DFT results

ωB97M-V//ωB97X-D3(BJ) gives the gas-phase dissociative ionization e⁻ + AuMe3(PMe3) → AuMe2(PMe3)⁺ + CH3 + 2 e⁻ (remark: not checked against measurements) a thermochemical threshold at 0 K of 8.30 eV.
PBE0-D3(BJ)//ωB97X-D3(BJ) predicts that the gas-phase dissociative ionization e⁻ + Zr(MeCp) → Zr⁺ + MeCp + 2 e⁻ (remark: not checked against measurements; a ground state's spin is unsure; an atom's spin-orbit lowering may be too small) has a thermochemical threshold at 0 K of 10.67 eV.
B2GP-PLYP-D3(BJ)//ωB97X-D3(BJ) predicts that the gas-phase dissociative ionization e⁻ + SiH2(OMe)2 → SiH2(OMe)⁺ + OCH3 + 2 e⁻ (remark: not checked against measurements) has a thermochemical threshold at 0 K of 11.95 eV.
r2SCAN-D4//ωB97X-D3(BJ) gives the gas-phase electron-impact dissociative ionization AlFCl₂ + e⁻ → Cl⁺ + AlFCl + 2e⁻ (remark: not checked against measurements) a thermochemical threshold at 0 K of 17.91 eV.
r2SCAN-D4//ωB97X-D3(BJ) gives the gas-phase dissociative ionization e⁻ + CH3CHF → CH3CH + F⁺ + 2 e⁻ (parent molecule: 1-fluoroethyl radical) (remark: not checked against measurements; a ground state's spin is unsure) a thermochemical threshold at 0 K of 22.65 eV.
ωB97M-V//ωB97X-D3(BJ) predicts that the gas-phase ion-pair formation e⁻ + SnMeBr2 → SnBr2⁻ + CH3⁺ + e⁻ (remark: not checked against measurements) has a thermochemical threshold at 0 K of 9.03 eV.
B2GP-PLYP-D3(BJ)//ωB97X-D3(BJ) gives dissociative electron attachment to gas-phase TaO(NH₂)₃ yielding Ta(NH₂)₃⁻ + O (remark: not checked against measurements; spin-contaminated) a thermochemical threshold at 0 K of 8.72 eV.
ωB97M-V//ωB97X-D3(BJ) predicts that the reaction AsOI(g) + e⁻ → AsO(g) + I⁻(g) (remark: not checked against measurements) has a thermochemical threshold at 0 K of -0.87 eV.
B2GP-PLYP-D3(BJ)//ωB97X-D3(BJ) gives the gas-phase dissociative ionization e⁻ + Si(OH)(OEt)2 → Si(OEt)2 + OH⁺ + 2 e⁻ (remark: not checked against measurements) a thermochemical threshold at 0 K of 16.30 eV.
B2GP-PLYP-D3(BJ)//ωB97X-D3(BJ) predicts that the electron-induced fragmentation of a free Cr(OH) molecule into a singly charged chromium cation, neutral OH and 2 outgoing electrons (remark: not checked against measurements) has a thermochemical threshold at 0 K of 10.31 eV.
B2GP-PLYP-D3(BJ)//ωB97X-D3(BJ) gives the reaction HfF(OH)₂(g) + e⁻ → Hf(OH)₂(g) + F⁻(g) (remark: not checked against measurements) a thermochemical threshold at 0 K of 3.31 eV.
PBE0-D3(BJ)//ωB97X-D3(BJ) predicts that the gas-phase dissociative electron attachment e⁻ + OsS → Os⁻ + S (remark: not checked against measurements; includes a large, rough spin-orbit shift) has a thermochemical threshold at 0 K of 3.15 eV.
CCSD(T)//ωB97X-D3(BJ) predicts that the gas-phase ion-pair formation e⁻ + BMe2(SMe) → BMe2⁺ + SMe⁻ + e⁻ (remark: not checked against measurements) has a thermochemical threshold at 0 K of 8.84 eV.
r2SCAN-D4//ωB97X-D3(BJ) gives the gas-phase ion-pair formation e⁻ + Fe(C4H6)(CO) → Fe(CO)⁻ + 1,3-C4H6⁺ + e⁻ (ligand: butadiene) (remark: not checked against measurements) a thermochemical threshold at 0 K of 10.35 eV.
PBE0-D3(BJ)//ωB97X-D3(BJ) predicts that the gas-phase ion-pair formation e⁻ + MoF5(NHMe) → MoF5⁻ + NHMe⁺ (rearranged) + e⁻ (remark: not checked against measurements) has a thermochemical threshold at 0 K of 5.03 eV.
B2GP-PLYP-D3(BJ)//ωB97X-D3(BJ) gives the gas-phase dissociative ionization e⁻ + GaH(OMe)2 → GaH(OMe) + OCH3⁺ (rearranged) + 2 e⁻ (remark: not checked against measurements) a thermochemical threshold at 0 K of 11.10 eV.